Calculated properties

## Fe8Ga (I4/mmm)
DFT (PBEsol) results
magnetic moment: 1.78 μB/atom

## magnesium boron nitride (P63/mmc)
SCAN0 results
calculated bandgap energy: 3.40 eV

## Au2SbSn (R-3m), (11-20)-plane biaxial strain: +1.5%
DFT (r2SCAN) results
frequency of the lowest Γ-point optical mode (negative values denote imaginary frequencies): 69.49 1/cm

## BeHg4S5 (I-4)
hybrid DFT (HSE06) results
remark: without LO-TO splitting
top zone-centre optical mode: 485 1/cm

## NiRu2 (P-3m1)
DFT-LDA results
remark: doubtful: it includes the strain energy of another functional's geometry
E_form: 0.18 eV/atom

## hexagonal GaInO3 (P63/mmc), [11-20] axis strained uniaxially by -1.5%
r2SCAN+D4 results
static εr: 11.5

## CuAu2PdIn (P3m1)
DFT (PBEsol) results
remark: without LO-TO splitting
top zone-centre optical mode: 211 1/cm

## AgCsF6Hf (P312), applied [1-100]–[11-20] shear of +2.25%
vdW-DF-cx results
E(ε) − E(0): 0.120 meV atom⁻¹
shear stress σs: 0.061 GPa

## AgAlZn2 (I-4m2)
DFT (r2SCAN) results
density: 7.141 g/cm³
average distance from each atom to its closest neighbor: 2.785 angstrom
lattice parameter a: 3.938 angstrom
c-axis lattice parameter: 7.964 angstrom
average Ag-site bond length (12 nearest neighbors): 2.795 angstrom

## AsHgMgP3Sn2 (P1)
hybrid DFT (HSE06) results
calculated bandgap energy: 1.12 eV

## AlN3ScY (P3m1), [1-100] axis strained uniaxially by +1.6%
DFT (r2SCAN) results
lattice parameter a: 3.227 angstrom
c-axis lattice parameter: 7.746 angstrom
density: 4.878 g/cm³
average distance from each atom to its closest neighbor: 2.210 angstrom
smallest first-neighbour distance of nitrogen: 2.133 angstrom
longest N–neighbour distance in the first coordination sphere: 2.372 angstrom

## AlMo2Ti3 (P4/mmm)
EAM (force field) results
remark: doubtful: it relaxed to a cell whose proportions differ from the given one's by over 8%
cell volume per atom: 16.9 A^3/atom

## Ag2CeIn (Fm-3m)
DFT (PBEsol) results
remark: doubtful
DOS within ~0.2 eV of EF: 1.965 states/eV per atom

## SrAgI3Br3 (P1)
DFT (PBEsol) results
E_form: -0.97 eV/atom

## lithium niobite (P63/mmc)
DFT (PBEsol) results
calculated minimum direct band gap: 1.664 eV

## CsKPdH2 (I4mm)
DFT-LDA results
E_form: -0.30 eV/atom